Calculated properties

B3LYP run on LiAl(CN₂)₂ (Pbcn) finished: ε_s = 12
r2SCAN meta-GGA run on Fe3Ge (Pm-3m) finished: theoretical density = 8.13 g/cm^3, E_hull (compound itself excluded from the hull) = -18 meV atom⁻¹, cohesive energy of the solid = 4.54 eV atom⁻¹, density of states at the Fermi level = 0.35 per eV per atom
r2SCAN+rVV10 run on Ge2SeS (P21) finished: theoretical density = 4.23 g/cm^3, cohesive energy of the solid = 3.71 eV atom⁻¹, density of states at the Fermi level = 0.042 per eV per atom
HSE06+D3 run on RbZn₂N₂O₂F₇ (C2/m) finished: E_f = -1.7 eV atom⁻¹